Calculations on the (11-20) surface of Ti2CAs (space group R-3m) (4.8 Å film) with r2SCAN+SOC yield a work function Φ of 4.44 eV.

Calculations on the (10-11) surface of CoCu4 (space group R-3m) (8.6 Å film) with DFT (PBEsol) yield a work function Φ of 4.60 eV.

With vdW-DF-cx, we obtain for the (101) surface of tetragonal CsCuF<sub>3</sub> (space group P4/mbm, #127) (thickness t = 11.7 Å) (remark: doubtful) a work function Φ of 5.47 eV.

With r2SCAN+D3(BJ), we obtain for the (001) surface of cubic Al<sub>12</sub>Si (space group Im-3, #204) (thickness t = 3.8 Å) a work function Φ of 4.01 eV.

With HISS, we obtain for the (11-20) surface of rhombohedral Hf<sub>3</sub>C<sub>2</sub> (space group R-3m, #166) (thickness t = 8.2 Å) a work function Φ of 3.23 eV.

Calculations on the (100) surface of Ba3Pt7Ga2 (space group C2/m) (9.2 Å film) with hybrid DFT (HSE06) yield a work function Φ of 3.33 eV.

With DFT (r2SCAN), we obtain for a (10-10)-oriented slab of Fe<sub>3</sub>Al (approximately 9 Å in thickness, {10-10}-oriented in the parent hexagonal frame, manganese in place of the outermost iron) (remark: doubtful) a work function Φ of 4.56 eV.

With DFT (LDA), we obtain for the (0001) surface of Cu (space group R-3m) (12.4 Å film) (remark: doubtful: the k-mesh, or the interpolation on it, may be too coarse) a work function Φ of 5.27 eV. In experiments on Cu (fcc, Fm-3m), the work function is 4.65 eV (polycrystal, photoelectric).

With r2SCAN+D4, we obtain for the (110) surface of tetragonal Ca<sub>5</sub>Ga (space group P4/mmm, #123) (thickness t = 10.6 Å) a work function Φ of 2.87 eV.

Calculations on the (10-10) surface of hexagonal KSrBi (space group P6<sub>3</sub>/mmc, #194) (thickness t = 15.3 Å) with DFT (PBEsol) yield a work function Φ of 3.62 eV.

Calculations on the (010) surface of monoclinic YPt<sub>2</sub>In (space group P2<sub>1</sub>/m, #11) (thickness t = 6.5 Å) with DFT (PBEsol) yield a work function Φ of 4.08 eV.

With DFT (r2SCAN), we obtain for the (001) surface of monoclinic Ca<sub>2</sub>AgGaN (space group P2<sub>1</sub>/m, #11) (thickness t = 14.7 Å) a work function Φ of 2.45 eV.